Computed values

Task: estimate the BLYP result for CoAuAgIn in F-43m (remark: not the ground state).
Answer: electronic density of states near the Fermi level (within about 0.2 eV) 0.941 states/eV per atom, mean carrier speed at the Fermi energy 3.654 10⁵ m/s, spin polarisation of the electronic states near the Fermi level -61.34 % and maximum local spin moment 1.481 μ_B

Q: What does TASK give for GaAl3N2As2 in Cm (biaxial ε∥ = -1.5%, (010) plane)?
A: The calculated band-gap energy is 1.0 eV.

Task: estimate the rVV10 result for C36H32O4 in P-1 (external pressure of 2 GPa).
Answer: longest H–X distance (X = first-shell neighbor) 1.098 Å and dilatation ΔV/V -9.793 %

Task: estimate the PBEsol result for MgIrRhAl in F-43m.
Answer: E_f -0.7 eV atom⁻¹

Q: What does PET-MAD-S 1.6 (machine-learned potential) give for KGaTe2 in I-42d?
A: The volume is 36 Å³ per atom.

Task: estimate the r2SCAN result for CsMnOSe in P4/nmm (remark: not the ground state).
Answer: electronic density of states near the Fermi level (within about 0.2 eV) 0.851 states/eV per atom, spin polarisation of the electronic states near the Fermi level 99.79 % and maximum local spin moment 4.183 μ_B

Q: What does PBEsol give for MgZnSi2P4O16 in C2/m?
A: The volume is 10 Å³ per atom.

Task: estimate the EAM (force field) result for TiNiPb in F-43m (same cell size and shape as TiPtPb).
Answer: stiffness matrix element C11 84.82 GPa, stiffness matrix element C12 48.92 GPa and stiffness matrix element C44 -0.12 GPa

Q: What does TM give for TiNi3Ge2 in P63/mmc?
A: The electronic density of states near the Fermi level (within about 0.4 eV) is 0.710 states/eV per atom.

Q: What does PBEsol give for trigonal K3ErV2O8?
A: The maximum local spin moment is 2.884 μ_B.

Task: estimate the HSE06 result for Mg2Hg3ZnS6 in P3m1 (external pressure of 1 GPa).
Answer: dilatation ΔV/V -1.587 %

Task: estimate the PET-OMAD-S (machine-learned potential) result for V6W in R-3.
Answer: B0 181 GPa

Q: What does r2SCAN+SOC give for Ta5C3Sb2 in R-3m?
A: The calculated band-gap energy is 0.0 eV.

Task: estimate the SG4 result for ScAl3N4 in P-43m.
Answer: B0 186 GPa

Q: What does vdW-DF-cx give for C7Cl9N in Fdd2 (remark: doubtful)?
A: The electron effective mass m* is 4.55 mₑ.

Q: What does MS-PBEl give for IrRu in P-3m1?
A: The electronic density of states near the Fermi level (within about 0.2 eV) is 0.928 states/eV per atom.